{"compound": "Ni3 Pt4 Zn1", "space_group": "I4/mmm", "method": "GGA-PBEsol", "majority-spin plasma energy [eV]": 3.3, "λ (majority spin)": 0.16, "λ_tr (majority spin)": 0.16, "minority-spin plasma energy [eV]": 2.8, "Fermi-level DOS of minority-spin electrons [per eV per atom]": 0.92, "electron-phonon mass enhancement parameter λ of minority-spin carriers": 0.41}
{"compound": "A15 Mo3Pt", "space_group": "Pm-3n", "method": "PBEsol + spin-orbit coupling", "ρ(300 K) [micro-ohm cm]": 67.0}
{"compound": "Hg1 Rb2 S2", "space_group": "Pbcm", "method": "r²SCAN+rVV10", "minimum mercury–sulfur bond distance d_min [angstrom]": 2.32, "minimum rubidium–sulfur bond distance d_min [angstrom]": 3.22}
{"compound": "NASICON-type magnesium titanium phosphate", "system": "temp. 300 K", "method": "r²SCAN", "κ_L [W/(m·K)]": 3.0, "lattice thermal conductivity without isotope scattering [W/(m·K)]": 3.0, "κ_lat (grain size 100 nm) [W/(m·K)]": 2.4, "thermal diffusivity due to phonons [mm²/s]": 1.4, "C_V [MJ/(m³ K)]": 2.13, "anharmonic linewidth/frequency (heat-capacity-weighted, %)": 2.7}
{"compound": "La1 O2 S1 Sc1", "space_group": "P4mm", "method": "r²SCAN", "refractive index n_⊥ for polarisation normal to c": 2.171, "refractive index for polarisation parallel to the c-axis": 2.142}
{"compound": "Nd2 O7 Tc2", "space_group": "Fd-3m", "method": "r²SCAN", "one-dimensional rms displacement of Nd atoms at 0 K [angstrom]": 0.034, "one-dimensional rms displacement of Tc atoms at 0 K [angstrom]": 0.030, "one-dimensional rms displacement of O atoms at 0 K [angstrom]": 0.055}
{"compound": "jeppeite (potassium hexatitanate)", "system": "temp. 300 K", "experiment": "thermal conductivity 3.52 W/(m K) (ceramic, 300 K, 2.2% porosity)", "method": "r²SCAN", "lattice contribution to the thermal conductivity parallel to a [W/(m·K)]": 2.7, "LTC along the b-axis [W/(m·K)]": 5.5, "lattice thermal conductivity κ_l in the c direction [W/(m·K)]": 4.1}
{"compound": "ordered Ba0.2Sr0.8S", "space_group": "Immm", "method": "r²SCAN+rVV10", "Ba-projected ⟨ω_ph⟩ [1/cm]": 100, "Sr-projected ⟨ω_ph⟩ [1/cm]": 119, "S-projected ⟨ω_ph⟩ [1/cm]": 197}
{"compound": "Sc2Zr5O13", "space_group": "R3", "system": "at 300 K", "method": "r²SCAN", "50% quantile of the κ_L-weighted phonon frequency distribution for a 100 nm grain size [1/cm]": 55, "90% quantile of the κ_L-weighted phonon frequency distribution for a 100 nm grain size [1/cm]": 324}
{"compound": "Ga2 Ti1", "space_group": "I4_1/amd", "method": "r²SCAN", "Drude plasma energy [eV]": 3.5, "Fermi velocity v_F (rms) [×10⁶ m/s]": 0.49, "Allen–Dynes logarithmically averaged phonon energy [meV]": 21, "Allen–Dynes root-mean-square phonon frequency ω_2 [meV]": 24, "λ⟨ω²⟩ [meV²]": 130, "phonon energy at which the cumulative electron-phonon coupling λ(ω) reaches half its total [meV]": 21}
{"compound": "AgGa5Se8", "space_group": "P-42m", "system": "at 300 K", "method": "r²SCAN+rVV10", "median speed of heat-carrying phonons along the highest-κ direction [km s⁻¹]": 1.3, "median relaxation time of heat-carrying phonons along the highest-κ direction [ps]": 15}
{"compound": "Bi2 F8 Zn1", "space_group": "C2/m", "method": "r²SCAN", "frequency of the strongest IR mode [1/cm]": 133, "intensity of the strongest infrared line [km/mol]": 760, "total infrared intensity [km/mol]": 4108, "wavenumber of the highest-lying longitudinal polar phonon [1/cm]": 576}
{"compound": "orthorhombic silicon disulfide", "method": "r²SCAN and r²SCAN+rVV10", "ε_inf": 3.93, "ionic contribution to the dielectric constant": 1.14, "refractive index (RI)": 1.98, "double refraction": 0.359, "electronic zero-frequency reflectivity R(0)": 0.109, "electronic dipole polarizability [Å³ per formula unit]": 8.61}
{"compound": "ThSe3 (thorium triselenide)", "space_group": "P2_1/m", "method": "r²SCAN + spin-orbit coupling", "remark": "The undoped crystal's own electrons and holes change the coefficient by 10 μV/K or more up to 10¹⁸ per cm³ at 900 K, and the second set's often at heavier doping and lower temperature too. Those values hang on the gap, and on giving electrons and holes the same relaxation time. r2SCAN usually makes a gap too narrow. HSE06 gives these bands a gap of 2.04 eV", "undoped electrical conductivity over relaxation time at 900 K [×10¹⁸ per Ω m s]": 0.0034}
{"compound": "CuInTeS", "space_group": "Cc", "method": "r²SCAN+rVV10", "square root of the a-axis mean-square displacement of Te at 298 K [angstrom]": 0.106, "r.m.s. amplitude of vibration of tellurium parallel to the b axis at 298 K [angstrom]": 0.103, "rms displacement of Te along c at 298 K [angstrom]": 0.107, "square root of the a-axis mean-square displacement of S at 298 K [angstrom]": 0.107, "r.m.s. amplitude of vibration of sulfur parallel to the b axis at 298 K [angstrom]": 0.104, "rms displacement of S along c at 298 K [angstrom]": 0.106}
{"compound": "AgSO4·H2O", "space_group": "P-1", "method": "r²SCAN+rVV10", "max. phonon frequency [1/cm]": 3392, "highest zone-center longitudinal optical phonon frequency [1/cm]": 3392, "⟨ω_ph⟩ [1/cm]": 728, "Debye characteristic temperature from the first moment of the phonon spectrum [K]": 1398, "largest phonon band gap [1/cm]": 1627, "ZPE [meV/atom]": 135.5}